First-principles data

## hydrogen interstitial (H_i) in amorphous InGaZnO4, realization no. 5 of the 168-atom cell, electron chemical potential at the CBM, atomic reference ½H2
HSE06 (relaxed in HSE06) results
remark: a learned potential made the glass; not checked against measurements; includes a lasting rearrangement of the glass
formation energy at the most stable site (charge -1, as a hydroxyl beside two trapped electrons): -0.54 eV